GeSiTe3 (P-31m, trigonal) was studied in r²SCAN+D4, where its depth of a free layer's highest filled level below the vacuum's equals 5.14 eV, its step in the vacuum level across a free layer equals 0.00 eV, its calculated excess of a free layer's band gap over the crystal's equals 0.00 eV, its net moment of a free layer equals 0 μB per nm² and its exfoliation energy equals 17.8 meV/Å².